Calculated properties

We ran r2SCAN+rVV10 on rhombohedral In1 Sb1 Sn3 (R-3m, no. 166) and found that its formation enthalpy is -0.06 eV/atom.

We ran r2SCAN+rVV10 on NbNi3P3 (P21/m) (no spin) and found that its formation enthalpy is -0.59 eV/atom.

When Mo2Mn2CuAl2B2 (Cmmm) is calculated with r2SCAN meta-GGA, the formation enthalpy is -0.34 eV/atom.

We ran r2SCAN meta-GGA on tetragonal Be1 Cd1 O2 (I-42d, no. 122) and found that its formation enthalpy is -2.01 eV/atom.

We ran HSE06+D3 on β-TeO2 (Pbca) and found that its formation enthalpy is -0.99 eV/atom. In the lab, TeO2 (Pbca) shows a formation enthalpy of -323 kJ/mol (orthorhombic).

We ran r2SCAN+rVV10 on tetragonal S3 Te2 (I4/mmm, no. 139) and found that its formation enthalpy is 0.27 eV/atom.

We ran r2SCAN meta-GGA on trigonal C1 Ca3 Se1 (P-3m1, no. 164) and found that its formation enthalpy is -0.90 eV/atom.

We ran r2SCAN meta-GGA on In2RuSbO8 (P2/c) and found that its formation enthalpy is -1.54 eV/atom.